Q: What does r²SCAN+U+rVV10 give for triclinic Li4Ni3Ti5O16 [P1]?
A: The cell volume per atom is 10.2 Å³/atom.

Task: estimate the a search for hops corrected in HSE06 (with a learned potential, which alone relaxed some or all structures) result for tetragonal La2NiO4 [P4_2/ncm] (remark: here with no correction for the supercell's size).
Answer: V_O diffusion barrier E_mig for transport in all three directions at the HSE06 level 0.75 eV

Q: What does HSE06, as a correction to r²SCAN+rVV10 give for a (110) slab of orthorhombic LiSi2N3 [Cmc2_1]?
A: The E_vac − E_VBM (HSE06) is 6.31 eV and the hybrid-functional (HSE06) electron affinity at the most stable facet is -0.19 eV.

Task: estimate the r²SCAN+U result for Rb2VO3 [Cmce].
Answer: D_calc 3.84 g/cm^3 and energy relative to the most stable decomposition products 53 meV atom⁻¹